Calculated properties

Within HSE06 (relaxed in HSE06), V_O defect in amorphous In-Al-Zn oxide, In/Al/Zn = 3/1/2 (E_F at the CBM, referenced to ½O2) (remark: a learned potential made the glass; not checked against measurements) is found to have a standard deviation over sites of the formation energy (charge +2) of 0.70 eV.
Within r²SCAN ΔSCF on r²SCAN+rVV10 geometries, a surface Al atom (bonded to F and 2 O, and to C of the adsorbate; 1.0 Å below the adsorbate-free surface's top heavy atom) beside intact adsorbed MgCp2 on amorphous Al2O3 with 7.2 F per nm² (coverage 0.90 per nm²) (remark: its lab check passed, but had no case like this; one small patch, and a learned potential made the glass; the surface is metastable, as it has a lower form; partly dissociated, with a bond stretched by over 18%; a bond of the surface opens) is found to have a core-level Al 2p3/2 binding-energy shift (relative to the substrate's own line) of -0.17 eV, an initial-state part of the Al 2p3/2 shift (relative to the substrate's own line) of -0.04 eV and a final-state (screening) part of the Al 2p3/2 shift (relative to the substrate's own line) of -0.13 eV.
A surface Rh atom (bonded to 9 Rh, and to Cl of the adsorbate; 0.1 Å above the adsorbate-free surface's top heavy atom; one of 7 alike) beside the adsorbed product of the step WCl4* → WCl3* + Cl* (earlier: WCl5 dissociates at its bond to Cl) on bare Rh(111) slab (surface concentration Γ = 1.01 nm⁻²) was studied in r²SCAN ΔSCF on r²SCAN+rVV10 geometries (remark: its lab check passed, but had no case like this; the product may have lower forms), where its core-level Rh 3d5/2 binding energy (from the Fermi level, calibrated to one measured line) equals 306.91 eV, its core-level Rh 3d5/2 binding-energy shift (relative to the substrate's own line) equals -0.31 eV, its initial-state part of the Rh 3d5/2 shift (relative to the substrate's own line) equals -0.37 eV and its final-state (screening) part of the Rh 3d5/2 shift (relative to the substrate's own line) equals 0.06 eV.
Within TASK on r²SCAN+rVV10 geometries, Nb-doped 2H-MoTe2 (P63/mmc, 12.5% of Mo sites substituted, 1.6×10²¹ cm⁻³) (bulk layered material, ordered neutral dopants, lattice constants fixed at pristine r2SCAN+rVV10 values, SOC neglected) (remark: not checked against measurements) is found to have a share of the conduction band edge on Nb of 2.5 % and a spin splitting of the conduction band edge (minority minus majority) of 0.033 eV.